We ran r²SCAN+rVV10 on V2O5 in Pbcm, no. 57 and found that its static dielectric constant is 88.1. When V2O5 (Pmmn) is measured, the static permittivity is 14. When NaGaS2 in I-42d, no. 122 is calculated with r²SCAN, the static dielectric constant is 7.9.